compound & symmetry & case & experiment & theory & remark & result \\
\hline
hafnium tantalum aluminum carbide (Hf4Ta2AlC5) & P63/mmc & - & - & DFT-r2SCAN & - & magnetic moment per atom 0.00 μ_B/atom \\
cubic Xe(100)/rhombohedral Ba2NF(10-14) junction & - & - & - & r2SCAN+rVV10 & - & separation work 0.148 J m-2; shortest distance across the interface 3.60 Å; interface dipole (ID) -0.212 eV \\
tetragonal TiSb2(101)/t-ZrO2(001) junction & - & - & - & r2SCAN+rVV10 & this method failed a lab check: work of separation & separation work 0.906 J m-2 \\
F-43m GaAs(100) on Pnma LaYO3(100) & - & - & - & r2SCAN+rVV10 & - & separation work 1.06 J m-2; shortest distance across the interface 1.87 Å; interface dipole (ID) 1.48 eV \\
α-Ga2O3 & R-3c & partner: Ag(111) & - & DFT-r2SCAN & - & r²SCAN adhesion energy per unit area on silver (111) 0.70 J m-2; r2SCAN wetting ratio with Ag(111) 0.39; interfacial energy with Ag(111) (r2SCAN) 1.43 J m-2 \\
Fm-3m Ar(100) on Cmce Bi2TeO6(010) & - & - & - & r2SCAN+rVV10 with HSE06 band edges & - & barrier height for holes going from Ar to Bi2TeO6 -3.03 eV; barrier height for electrons going from Bi2TeO6 to Ar 4.41 eV \\
a-Mg2Y2O5/4H-SiC interface & - & - & - & DFT-r2SCAN & a learned potential made the glass & dielectric layer mass density 4.18 g/cm3; insulator's high-frequency relative permittivity ε_∞ 3.44 \\
rhombohedral KPrTe2(0001)/InSe(0001) [P63/mmc] interface & - & - & - & r2SCAN+rVV10 with HSE06 band edges & 4f levels left out & barrier height for holes going from KPrTe2 to InSe 1.66 eV; barrier height for electrons going from InSe to KPrTe2 2.14 eV \\
Fd-3m Mg2GeO4(111) on Fd-3m MgAl2O4(111), fit 2 & - & - & - & r2SCAN+rVV10 & - & separation work 5.00 J m-2; shortest distance across the interface 1.87 Å; interface dipole (ID) -0.321 eV \\
cubic VN(100)/tetragonal CuAl2(101) junction & - & - & - & r2SCAN+rVV10 & - & separation work 1.68 J m-2; shortest distance across the interface 1.90 Å; work function of VN minus that of CuAl2 -1.04 eV \\
zircon-type NbBO4(110)/monoclinic SrAl4O7(100) junction & - & - & - & r2SCAN+rVV10 & - & separation work 1.21 J m-2; shortest distance across the interface 1.74 Å; interface dipole (ID) 1.44 eV \\
bcc Cr(111)/hexagonal CdSe(10-10) junction & - & - & - & r2SCAN+rVV10 & this method failed a lab check: work of separation & separation work 2.08 J m-2 \\
hexagonal C(0001)/cubic NaCl(100) junction & - & - & - & r2SCAN+rVV10 & - & shortest distance across the interface 3.45 Å; interface dipole (ID) -0.191 eV \\
ZrNi2Be3 & Cmmm & - & - & DFT-r2SCAN & - & magnetic moment per atom 0.00 μ_B/atom \\
Fm-3m MgO(100) on P42/ncm AuI(001), fit 2 & - & - & - & r2SCAN+rVV10 & - & separation work 0.281 J m-2; shortest distance across the interface 3.11 Å; interface dipole (ID) -0.149 eV \\
In0.4375Ga0.5625As/In0.5Al0.5As0.75P0.25 on GaAs(001) & - & - & - & HSE06+SOC & - & barrier height for electrons going from In0.4375Ga0.5625As to In0.5Al0.5As0.75P0.25 0.569 eV; barrier height for holes going from In0.4375Ga0.5625As to In0.5Al0.5As0.75P0.25 0.399 eV; calculated band gap E_g of In0.4375Ga0.5625As 0.784 eV; calculated band gap E_g of In0.5Al0.5As0.75P0.25 1.75 eV \\
TeO2/GeS heterobilayer & - & - & - & r2SCAN+rVV10 & - & binding energy between the layers 16.8 meV Å⁻²; vdW gap width 2.99 Å; interfacial dipole shift -0.0853 eV \\
Fd-3m Ge(111) on P213 RuSi(100) & - & - & - & r2SCAN+rVV10 & - & separation work 2.40 J m-2; shortest distance across the interface 2.40 Å; interface dipole (ID) 0.159 eV \\
P42/mnm MgF2(100) on P-3m1 TiS2(0001) & - & - & - & r2SCAN+rVV10 with HSE06 band edges & - & barrier height for holes going from MgF2 to TiS2 -5.20 eV; barrier height for electrons going from TiS2 to MgF2 3.82 eV \\
F-43m GaN(100) on F-43m SiC(100), fit 2 & - & - & the interface of SiC with GaN: valence band offset 1.02 eV (in size, on 6H-SiC, type-II), conduction band offset 0.62 eV (in size, on 6H-SiC, type-II) & r2SCAN+rVV10 with HSE06 band edges & - & barrier height for holes going from GaN to SiC -0.307 eV; barrier height for electrons going from SiC to GaN 0.473 eV \\
monoclinic LaNbO4(010)/TiO2(101) [I41/amd] interface & - & - & - & r2SCAN+rVV10 with HSE06 band edges & - & barrier height for holes going from LaNbO4 to TiO2 -0.297 eV; barrier height for electrons going from TiO2 to LaNbO4 1.37 eV \\
orthorhombic GeSe(100)/tetragonal Ag4SiO4(101) interface & - & - & - & r2SCAN+rVV10 with HSE06 band edges & - & barrier height for holes going from GeSe to Ag4SiO4 1.00 eV; barrier height for electrons going from Ag4SiO4 to GeSe 0.538 eV \\
cubic Ar(100)/4H SiC(11-20) junction & - & - & - & r2SCAN+rVV10 & - & separation work 0.177 J m-2; shortest distance across the interface 3.41 Å; interface dipole (ID) -0.427 eV \\
BP(110)/Dy interface & - & - & - & r2SCAN with HSE06 band edges & this method failed a lab check: a barrier's change between two contacts on one III–V crystal; this method failed a lab check: a barrier's change between two nitrides or other such compounds on Si or Ge; 4f levels left out & n-SBH 1.28 eV; p-SBH 0.665 eV \\
cubic SrF2(110)/tetragonal Pb2ZrTiO6(100) [perovskite (110)] interface & - & - & - & r2SCAN+rVV10 with HSE06 band edges & - & barrier height for holes going from SrF2 to Pb2ZrTiO6 -4.38 eV \\
P21/c La2SiO5(010) on P63/mmc MoS2(0001) & - & - & - & r2SCAN+rVV10 & - & separation work 0.350 J m-2; shortest distance across the interface 2.60 Å; interface dipole (ID) -0.201 eV \\
H-phase Ti2AlN(0001)/β-Li3Sb(111) junction & - & - & - & r2SCAN+rVV10 & this method failed a lab check: work of separation & separation work 1.58 J m-2 \\
a-Al2Ti2O7/GaN interface & - & - & - & r2SCAN with hybrid band edges & a learned potential made the glass & barrier height for holes going from GaN to Al2Ti2O7 1.24 eV \\
Ti2WIn & Fm-3m & - & - & DFT-r2SCAN & - & ρ 9.58 g/cm3; energy relative to the most stable decomposition products 107 meV/atom; E_coh 5.05 eV atom⁻¹; total DOS at the Fermi energy 0.71 per eV per atom \\
intermetallic Hf5Ti2CuAl & Cmmm & - & - & DFT-r2SCAN & - & shear modulus μ 52 GPa; Young modulus 134 GPa \\
tetragonal Zr2Si(001)/chalcopyrite AgGaTe2(101) junction & - & - & - & r2SCAN+rVV10 & this method failed a lab check: work of separation & separation work 2.48 J m-2 \\
barium actinium iron oxide (BaAcFe2O5) & P4/mmm & - & - & DFT-r2SCAN & - & ρ 7.37 g/cm3; energy relative to the most stable decomposition products 38 meV/atom; E_coh 5.75 eV atom⁻¹ \\